Task: estimate the HSE06 hybrid DFT result for NbIrSi (F4̄3m).
Answer: theoretical smallest valence-to-conduction band gap at the same k-point 1.741 eV, Voigt–Reuss–Hill shear modulus 99.06 GPa, Young's modulus (Voigt–Reuss–Hill average) 259.4 GPa, elastic stiffness coefficient c11 328.5 GPa, elastic stiffness coefficient c12 176.0 GPa and elastic stiffness coefficient c44 118.0 GPa

Q: What does r²SCAN0 give for GeSi₂ (P3̄m1)?
A: The theoretical smallest valence-to-conduction band gap at the same k-point is 2.044 eV.

Task: estimate the HSE06+D3(BJ) result for C2H2N2O (Pnma).
Answer: theoretical smallest valence-to-conduction band gap at the same k-point 5.373 eV and hole effective mass (harmonic mean over directions) 3.533 mₑ

Q: What does HSE06 hybrid DFT give for Zn₃STe₂ (Imm2)?
A: The theoretical smallest valence-to-conduction band gap at the same k-point is 2.038 eV.

Task: estimate the HSE06 hybrid DFT result for ordered Mg₀.₂Cd₀.₈O (I4/m) (+2% uniaxial strain along [100]).
Answer: theoretical smallest valence-to-conduction band gap at the same k-point 2.479 eV, E_strained − E_unstrained 1.966 meV per atom and longitudinal stress in uniaxial tension (+) or compression (−) 2.574 GPa

Task: estimate the HSE06+D3(BJ) result for C₁₆H₃₀Si₂ (P1̄) (at 0.5 GPa).
Answer: theoretical smallest valence-to-conduction band gap at the same k-point 4.979 eV and hole effective mass (harmonic mean over directions) 2.861 mₑ

Task: estimate the B1WC result for InB₂N₃ (P6₃/m) (at 1 GPa).
Answer: theoretical smallest valence-to-conduction band gap at the same k-point 3.002 eV

Q: What does HSE06+D3(BJ) give for Sc₂SSe₂ (R3m)?
A: The theoretical smallest valence-to-conduction band gap at the same k-point is 2.921 eV and the hole effective mass (harmonic mean over directions) is 0.738 mₑ.

Q: What does HSE06+D3(BJ) give for ordered SnS₁.₅Se₀.₅ (P1̄)?
A: The theoretical smallest valence-to-conduction band gap at the same k-point is 1.741 eV.

Task: estimate the rMGGAC result for Au₂Mo₂O₇ (P1̄).
Answer: theoretical smallest valence-to-conduction band gap at the same k-point 0.863 eV

Q: What does evGW@r²SCAN give for AgNCO (R3m)?
A: The theoretical smallest valence-to-conduction band gap at the same k-point is 4.959 eV.

Task: estimate the HSE06 hybrid DFT result for wolframite-type ScTaO4 (P2/c).
Answer: theoretical smallest valence-to-conduction band gap at the same k-point 5.760 eV

Q: What does GLLB-SC give for Rb₂TaNbO₆ (Imm2) (+3.38% shear strain between [010] and [100])?
A: The theoretical smallest valence-to-conduction band gap at the same k-point is 4.717 eV.

Q: What does HSE06@PBE give for In6WO12 (R-3) (+1.2% uniaxial strain along [0001])?
A: The theoretical smallest valence-to-conduction band gap at the same k-point is 3.611 eV.

Task: estimate the HSE06 hybrid DFT result for orthorhombic KAlO₂ (-0.8% biaxial strain in the (001) plane).
Answer: theoretical smallest valence-to-conduction band gap at the same k-point 5.938 eV

Task: estimate the rev-vdW-DF2 result for SO₃ (P2₁/c) (+2% biaxial strain in the (001) plane).
Answer: theoretical smallest valence-to-conduction band gap at the same k-point 5.061 eV

Task: estimate the evGW0@r²SCAN result for Sn₃GeS₄Se₄ (P2/m).
Answer: theoretical smallest valence-to-conduction band gap at the same k-point 1.556 eV

Task: estimate the MN12-SX result for Sr₂CaMgCl₈ (Cmmm) (+1% biaxial strain in the (100) plane).
Answer: theoretical smallest valence-to-conduction band gap at the same k-point 5.779 eV

Task: estimate the DFT (PBEsol) result for KAsSeTe (R3m).
Answer: theoretical smallest valence-to-conduction band gap at the same k-point 1.246 eV

Q: What does r²SCAN+rVV10 give for SnY₄S₇ (P3̄m1) (at 0.5 GPa)?
A: The theoretical smallest valence-to-conduction band gap at the same k-point is 1.743 eV.

Q: What does HSE06@PBE give for C₆NH₆Br₃ (P2₁/m)?
A: The theoretical smallest valence-to-conduction band gap at the same k-point is 4.459 eV.

Q: What does HSE06+D3 give for SnIBr₂ (C2/m)?
A: The theoretical smallest valence-to-conduction band gap at the same k-point is 3.050 eV and the hole effective mass (harmonic mean over directions) is 2.483 mₑ.

Q: What does DD-PBE0 give for ordered ZnSe₀.₂Te₀.₈ (I4̄)?
A: The theoretical smallest valence-to-conduction band gap at the same k-point is 1.796 eV and the median optical transition energy is 5.018 eV.

Task: estimate the DFT (PBEsol) result for Cu₂GaAlO₄ (P3̄m1) (+0.8% biaxial strain in the (0001) plane).
Answer: theoretical smallest valence-to-conduction band gap at the same k-point 2.134 eV